{"compound": "tetragonal YMg8Cu4", "space_group": "I4/mmm", "method": "r²SCAN+rVV10", "crystal density [g/cc]": 3.77, "E_compound − E_competing phases [meV atom⁻¹]": 38, "cohesive energy (E_coh) [eV per atom]": 2.79, "density of states at the Fermi level [per eV per atom]": 0.50}
{"compound": "tetragonal HfCo2Si2", "space_group": "I4/mmm", "method": "r²SCAN", "elongation of the Wulff shape": 1, "flatness of the equilibrium crystal shape": 1.291, "dominant facet family's share of the equilibrium crystal shape (ECS) area [%]": 42, "weighted surface energy γ̄ (Wulff shape) [J/m²]": 2.31, "5 nm particle formation energy [eV per atom]": -0.448, "sphericity Ψ of the equilibrium particle shape": 0.94}
{"compound": "Mn3Ga2O8", "space_group": "C2/m", "method": "r²SCAN+U+rVV10", "bulk modulus [GPa]": 178}
{"compound": "bixbyite lanthanum(III) oxide", "method": "r²SCAN", "formation enthalpy [eV per atom]": -3.68, "experiment": "La2O3 (hexagonal, P-3m1): formation enthalpy = -428.6 kcal/mol (298 K)"}
{"compound": "orthorhombic CuNiSbS3", "space_group": "P212121", "method": "DD-RSH-CAM with spin-orbit coupling", "calculated electronic band gap [eV]": 1.73}
{"compound": "G-phase Ti6Co7Al16", "method": "r²SCAN", "calculated electronic band gap [eV]": 0.00}
{"compound": "rhombohedral Mg8Sc15GaO32", "space_group": "R-3m", "method": "r²SCAN0", "calculated electronic band gap [eV]": 7.01}
{"compound": "monoclinic Pb16Tm7ScSb8O48", "space_group": "C2", "method": "r²SCANh", "V/N [Å^3/atom]": 13.9}
{"compound": "orthorhombic La3VO6", "space_group": "Cmc21", "method": "HSE06 (on a learned potential's structures, which DFT didn't relax again where its forces were small, with any size correction from that potential's own relaxations, and in HSE06's lattice)", "HSE06-calculated migration energy E_m of Cu_i along the easiest route [eV]": 0.391}
{"compound": "rhombohedral BaCa2(AsO4)2", "space_group": "R-3", "method": "r²SCAN", "V/N [Å^3/atom]": 13.5}
{"compound": "monoclinic LiLa2MoO6", "space_group": "P21/c", "method": "r²SCAN+U", "bulk modulus [GPa]": 102}
{"compound": "rhombohedral Mg3ZnO4", "space_group": "R-3m", "method": "r²SCAN", "formation enthalpy [eV per atom]": -2.63}
{"compound": "CoNiSb6", "space_group": "C2/m", "method": "r²SCAN+rVV10", "formation enthalpy [eV per atom]": -0.13}
{"compound": "cubic Fe31P", "space_group": "Fm-3m", "method": "r²SCAN", "crystal density [g/cc]": 7.86, "E_compound − E_competing phases [meV atom⁻¹]": 3, "cohesive energy (E_coh) [eV per atom]": 4.66, "density of states at the Fermi level [per eV per atom]": 0.66}
{"compound": "hexagonal ruthenium(VI) oxide", "space_group": "P6322", "system": "interstitial F atom", "method": "r²SCAN", "remark": "with one O atom pushed out of its site", "effective volume of one added fluorine atom [Å³]": 10.9}
{"compound": "monoclinic LiMn4O8", "space_group": "Cm", "method": "r²SCAN+U", "calculated electronic band gap [eV]": 1.04}
{"compound": "tetragonal Fe3Zn4", "space_group": "I4/mmm", "method": "r²SCAN", "formation enthalpy [eV per atom]": 0.04}
{"compound": "orthorhombic Ni5ZrO4(BO3)2", "space_group": "Pnma", "method": "a learned potential, on slabs that it relaxed and DFT didn't", "mean surface energy γ of the equilibrium morphology (slabs relaxed by ML force field, not by DFT) [J/m²]": 1.56, "surface area share of the dominant form in the equilibrium morphology (slabs relaxed by ML potential, not DFT) [%]": 36, "Wulff shape flatness (MLIP-relaxed slabs, no DFT relaxation)": 1.28, "elongation of the Wulff polyhedron based on surface slabs relaxed by a machine-learned force field instead of DFT": 1.21, "Wulff shape sphericity (MLIP-relaxed slabs, no DFT relaxation)": 0.887}
{"compound": "M-holmium orthotantalate", "method": "r²SCAN, of the electrons alone, at long wavelengths", "linear birefringence": 0.123, "n": 2.079}
{"compound": "orthorhombic Cd2SeS", "space_group": "Pna21", "method": "a search for surface states (r²SCAN+rVV10)", "remark": "may differ on a face or cut of like energy", "calculated total extent of surface states into the band gap [eV]": 0.00, "calculated intrusion of filled surface bands into the bulk gap [eV]": 0.00, "calculated extension of empty surface states into the gap from the conduction band edge [eV]": 0.00}
{"compound": "HfZrTc2", "space_group": "Fm-3m", "system": "(331) surface", "method": "r²SCAN", "WF [eV]": 4.03}
{"compound": "Li3NiSb4O12", "space_group": "P1", "method": "r²SCAN", "remark": "with most of the surface rearranged", "elongation of the Wulff shape": 1.21, "flatness of the equilibrium crystal shape": 1.4, "dominant facet family's share of the equilibrium crystal shape (ECS) area [%]": 33, "weighted surface energy γ̄ (Wulff shape) [J/m²]": 0.667, "5 nm particle formation energy [eV per atom]": -1.607, "sphericity Ψ of the equilibrium particle shape": 0.87}
{"compound": "rhombohedral Y2Mn5Co12", "space_group": "R-3m", "system": "neutral vacant Co site, Co-rich limit", "method": "r²SCAN", "defect formation energy [eV]": 1.69}
{"compound": "γ-titanium monoaluminide", "system": "spin polarisation off", "method": "r²SCAN+rVV10", "crystal density [g/cc]": 3.89, "cohesive energy (E_coh) [eV per atom]": 4.77, "density of states at the Fermi level [per eV per atom]": 0.776, "experiment": "TiAl (L1_0, P4/mmm): cohesive energy = 4.51 eV per atom; TiAl (γ, L1_0, P4/mmm): density = 3.837 g/cm³"}
{"compound": "rhombohedral La6SbBr8", "space_group": "R-3", "method": "r²SCAN+rVV10", "V/N [Å^3/atom]": 32.6}
{"compound": "triclinic NiGa7Al8Sb16", "space_group": "P1", "method": "PBEsol", "bulk modulus [GPa]": 53}
{"compound": "hexagonal HfRe2", "space_group": "P63/mmc", "method": "r²SCAN", "magnetic moment per atom [μB per atom]": 0.00}
{"compound": "La5Pb3", "space_group": "P63/mcm", "method": "r²SCAN", "{0001} Wulff area fraction [%]": 4.3}
{"compound": "trigonal ZnHfN2", "space_group": "P3m1", "system": "interstitial H atom", "method": "r²SCAN", "remark": "may include the filling of a band", "H binding energy (one added atom) [eV]": -1.72}
{"compound": "CaAl4", "space_group": "I4/mmm", "method": "PBEsol", "V/N [Å^3/atom]": 20.7}
{"compound": "orthorhombic CaNb2O4", "space_group": "Pbcm", "method": "HSE06", "calculated direct gap E_g^dir [eV]": 2.38, "calculated band gap in the presence of spin-orbit coupling [eV]": 2.07, "crystal density [g/cc]": 5.53, "E_compound − E_competing phases [meV atom⁻¹]": -95}
{"compound": "tetragonal Ba2AuScO4", "space_group": "P4/mmm", "method": "DD-r²SCANH with spin-orbit coupling", "calculated electronic band gap [eV]": 3.61}